glassy InGaZnO₄, In atom (neighbours O at 2.05, 2.09, 2.24 and 2.34 Å; H at 1.75 Å; nearest metal In at 3.17 Å; 1.75 Å from the defect) at an O vacancy holding two H (charge 0; as two H on metals; the missing O was bonded to 2 In and 1 Zn; nearest metals In at 2.0 Å, In at 2.4 Å, Zn at 3.2 Å, Ga at 3.3 Å and Ga at 3.6 Å)
functional: DFT-r2SCAN
remark: not checked against measurements; a learned potential made the glass; with the core hole its sign may differ
initial-state In 1s binding energy relative to the average for indium in the defect-free film: 0.34 eV
ΔE_B(In 1s, initial state) with respect to the same site in the defect-free cell: 0.47 eV

one gallium atom on a suspended hexagonal BN single layer with one boron monovacancy
functional: r2SCAN+rVV10
remark: not checked against measurements; leaving the opening costs more
through-sheet diffusion barrier from where the atom lands: 0.44 eV

Si–O bond cleavage in Si(OSiH₃)F₂-OSiH₃ (a cluster model of SiO₂) by HF in aqueous solution, 6 extra explicit H2O, [etchant] = 1 M, associative pathway
functional: PBE0-D3(BJ)/SMD//B3LYP-D4
remark: this method missed its lab check
complexation free energy at 25 °C (reactant complex minus separated reactants): 39.7 kJ mol⁻¹
G(TS1) − G(separated reactants) for Si–F formation at 25 °C: 43.1 kJ mol⁻¹
Gibbs energy change from the separated reactants to the first intermediate (adduct) at 25 °C: 13.9 kJ mol⁻¹
ΔG_TS2 relative to the free reactants (Si-O bond forming, T = 25 °C): 47.1 kJ mol⁻¹
G_rel of intermediate 2 (adduct, 25 °C, reference: reactants at infinite separation): 43.4 kJ mol⁻¹
ΔG‡ for H transfer via TS3 measured from the separated reactants at 25 °C: 53.0 kJ mol⁻¹

CoSi₂ [Fm-3m, cubic], isolated [110] wire in vacuum, 0.87 nm in diameter,, 18 atoms per unit cell, composition Co₆Si₁₂, T = 300 K, transport along the wire axis
functional: RPBE on rescaled r2SCAN geometries
remark: not checked against measurements
ballistic conductance for a Fermi level shift of -0.2 eV: 7.89 G₀
ballistic conductance for a Fermi level shift of -0.1 eV: 6.54 G₀
ballistic conductance for a Fermi level shift of +0.1 eV: 5.02 G₀
ballistic conductance for a Fermi level shift of +0.2 eV: 5.19 G₀

the reaction Al(CH3CH(CH2)CH3)3Cl* + ScCp2* → Sc(CH3CH(CH2)CH3)Cp2* + Al(CH3CH(CH2)CH3)2Cl* on Al/Sc-terminated Al3Sc(111)
functional: harmonic transition-state theory on rev-vdW-DF2
remark: this method missed its lab check on barriers
log10 of the forward reaction rate per site in s⁻¹ at unit coverages and 200 °C: -4.2
log10 of the forward reaction rate per site in s⁻¹ at unit coverages and 300 °C: -1.4
log10 of the forward reaction rate per site in s⁻¹ at unit coverages and 400 °C: 0.5

MoF6 adsorbed on fluorinated wurtzite ZnO(10-10), with 11.9 F per nm², coverage 0.75 per nm², intact
functional: RPBE-D3//r2SCAN+rVV10
remark: not checked against measurements; partly dissociated, with a bond stretched by over 18%; the surface is metastable, as it has a lower form; at best metastable, as a reacted form is lower in r2SCAN+rVV10; a bond of the surface opens
adsorption energy (negative if bound): -0.02 eV

the gas-phase abstraction SiHCl3 + Cl → SiCl3 + HCl
functional: r2SCAN-D4//ωB97X-D3(BJ)
remark: the same calculation in ωB97M-V missed its lab check on activation energies
activation enthalpy ΔH‡ at 298 K for the doublet pathway from isolated reactants: -6.6 kJ mol⁻¹

non-crystalline In–Ga–Zn oxide with [In]:[Ga]:[Zn] = 4:1:1, In atom (neighbours O at 2.12, 2.19, 2.20, 2.28, 2.30 and 2.31 Å; nearest metal Ga at 3.13 Å; 3.01 Å from the defect) at interstitial H (charge 0; as H on metal; nearest metals In at 2.2 Å, In at 2.6 Å, Ga at 2.6 Å, In at 2.7 Å and In at 3.0 Å)
functional: LAK on r2SCAN geometries
remark: a learned potential made the glass; the structure isn't a minimum in HSE06; this form is never the stable one in HSE06
s-orbital spin population in the atom's PAW sphere: -0.001 electrons
α minus β p-electron population in the atom's PAW sphere: -0.001 electrons
local d spin magnetization in the PAW sphere: 0.000 electrons

gas-phase DEA reaction MoH₆ + e⁻ → MoH₅⁻ + H
functional: B2GP-PLYP-D3(BJ)//ωB97X-D3(BJ)
remark: not checked against measurements
E_th (thermochemical, 0 K): 1.09 eV

K-doped monoclinic ZrO₂ (P21/c) with K on 6.25% of cation sites and charge-compensating vacancies on 4.69% of O sites, zero pressure, one Zr₃₀K₂O₆₁ SQS
functional: DFT-r2SCAN
remark: not checked against measurements
min(a_pc, b_pc, c_pc): 5.141 angstrom
middle pseudocubic lattice parameter: 5.251 angstrom
largest pseudocubic lattice parameter: 5.355 angstrom

gas-phase dissociative ionization e⁻ + Ni(EtCp)H → NiH⁺ + EtCp + 2 e⁻
functional: r2SCAN-D4//ωB97X-D3(BJ)
remark: not checked against measurements
E_th (thermochemical, 0 K): 11.58 eV

a free-standing (010) film of 7 cation layers cut from θ (C2/m) Al2O3, indexed on a 11.8 × 2.9 × 5.6 Å cell, bare
functional: r2SCAN+rVV10
remark: the same calculation in HSE06 missed its lab check; it may have no barrier to the lower form; only metastable; the k-mesh can miss a band edge
IE from the bulk valence band edge (two-face mean): 8.21 eV

aqueous cleavage of the Si-Sb bond of SiH2(OH)-SbH2 (a cluster model of antimony-doped silicon) by F⁻, 3 extra explicit H2O, [etchant] = 1 M, associative pathway
functional: ωB97M-V/SMD//B3LYP-D4
remark: this method missed its lab check
gas-phase ΔE_el part of the activation Gibbs energy at 25 °C: -92.0 kJ mol⁻¹
continuum solvation correction ΔΔG_solv to the free-energy barrier at 25 °C: 65.6 kJ mol⁻¹
ΔZPVE term in ΔG‡ (25 °C): 12.0 kJ mol⁻¹
thermal correction to ΔH‡ at 25 °C (ZPE not included): -2.7 kJ mol⁻¹
-TΔS term in the Gibbs free energy barrier at 25 °C: 58.8 kJ mol⁻¹

second transition state (TS2) for breaking the Si-N bond of the Si3N4 model cluster Si(NHSiH₃)(OH)₂-NHSiH₃ with HF₂⁻(aq), 3 further explicit waters, etchant at 1 mol/L, associative path; at this point: Si-N breaks
functional: ωB97M-V/SMD//B3LYP-D4
WBI(Si–N_leaving): 0.17
IAO charge on the central Si atom: 1.89 e
q_IAO(leaving N): -0.99 e

gas-phase dissociative ionization e⁻ + Cu(vtms) → Cu⁺ + SiMe3(vinyl) + 2 e⁻, vtms: vinyltrimethylsilane
functional: r2SCAN-D4//ωB97X-D3(BJ)
remark: not checked against measurements
E_th (thermochemical, 0 K): 8.97 eV

clean p(2×2) Si(100) with tilted (buckled) surface dimers and adsorbed CH₃, molecularly adsorbed at 0.85 per nm²
functional: ωB97M-V//r2SCAN+rVV10
remark: the same calculation in r2SCAN+rVV10 missed its lab check
adsorption energy (negative if bound): -3.20 eV